First-principles data

[r2SCAN meta-GGA] Hf2SnP [P63/mmc]: states at the Fermi level per eV per atom of its element (Hf 5d) = 0.97, states at the Fermi level per eV per atom of its element (Sn 5s) = 0.042, states at the Fermi level per eV per atom of its element (Sn 5p) = 0.61, states at the Fermi level per eV per atom of its element (P 3p) = 0.096
[r2SCAN meta-GGA] CoNiSi [Pnma]: states at the Fermi level per eV per atom of its element (Co 3d) = 0.89, states at the Fermi level per eV per atom of its element (Ni 3d) = 0.41, states at the Fermi level per eV per atom of its element (Si 3p) = 0.17